Simulation summary

Crystal, System, Functional, Remark, ΔEB(Zn 2p) with respect to the pristine-film Zn average [eV]
reduced-density amorphous InGaZnO4 (ρ = 5.53 g cm⁻³), "Zn atom (neighbours O at 1.89, 1.97 and 2.02 Å; H at 1.65 Å; nearest metal Ga at 3.16 Å; 1.65 Å from the defect) at interstitial H (charge -1; as H on metal; nearest metals Zn at 1.7 Å, In at 1.9 Å, Ga at 3.1 Å, Ga at 3.4 Å and Zn at 3.4 Å)", r2SCAN ΔSCF, "not checked against measurements; a learned potential made the glass; usually not the lowest form at this charge; without the cell's charged background, about 0.2 eV higher per unit of positive charge", -0.21